* orthorhombic strontium scandium oxide (SrSc2O4) (space group Cmcm): Boltzmann equation in r2SCAN share of the lattice thermal conductivity that is tunnelling between modes at 300 K by the Boltzmann equation in r2SCAN 4.93 %, ratio of the best direction's lattice thermal conductivity to the worst's at 300 K by the Boltzmann equation in r2SCAN 1.63, lattice thermal conductivity in its worst direction at 300 K by the Boltzmann equation in r2SCAN 6.90 W/(m K), mean width of the phonons, as a share of their frequency, at 300 K by the Boltzmann equation in r2SCAN 1.94 %, mean lattice thermal conductivity in r2SCAN at 300 K 8.69 W/(m K)